First-principles data

| crystal | symmetry | theory | result |
|---|---|---|---|
| Y4CBiSb | Cmcm | DFT-r2SCAN | density 6.318 g/cm³; mean distance to the nearest neighbour 2.647 Å; lattice constant a 6.810 Å; lattice constant b 15.83 Å; lattice constant c 6.810 Å; mean distance from Sb to its 9 nearest neighbours 3.331 Å |
| V4AgAuS8 | Cm | DFT-r2SCAN | density 4.746 g/cm³; mean distance to the nearest neighbour 2.325 Å; lattice constant a 6.415 Å; lattice constant b 15.06 Å; lattice constant c 6.397 Å; β of the conventional cell 120.0 ° |
| Cs2Ga2AsPO | Cm | DFT-r2SCAN | density 4.814 g/cm³; mean distance to the nearest neighbour 2.436 Å; lattice constant a 12.23 Å; lattice constant b 4.049 Å; lattice constant c 8.508 Å; β of the conventional cell 120.4 ° |
| Ba5SrS4O2 | C2/m | DFT-HSE06 | density 4.597 g/cm³; mean distance to the nearest neighbour 2.882 Å; lattice constant a 7.527 Å; lattice constant b 12.87 Å; lattice constant c 7.524 Å; β of the conventional cell 112.2 ° |